monoclinic SnIrTe (space group P2$_{1}$/c, No. 14), gap: HSE06 by r2SCAN+rVV10 with the gap of HSE06, with independent particles => thickness for OD 3 at 193 nm 41 nm, film n at 193 nm 1.61, film k at 193 nm 2.61
trigonal Ta$_{2}$N (space group P$\bar{3}$1m, No. 162), gap: HSE06 by r2SCAN, with independent particles => thickness for OD 3 at 193 nm 52 nm, film n at 193 nm 2.27, film k at 193 nm 2.01
tetragonal Ca$_{2}$InGe$_{2}$ (space group P4/mbm, No. 127), gap: HSE06 by r2SCAN, with independent particles => thickness for OD 3 at 193 nm 59 nm, film n at 193 nm 1.10, film k at 193 nm 1.89
CaPd2Ge2 (space group I4/mmm), gap: HSE06 by r2SCAN, with independent particles => thickness for OD 3 at 193 nm 66 nm, film n at 193 nm 1.44, film k at 193 nm 1.65
BiPtTe (space group P213), gap: HSE06 by r2SCAN+rVV10, with independent particles => thickness for OD 3 at 193 nm 54 nm, film n at 193 nm 1.33, film k at 193 nm 2.03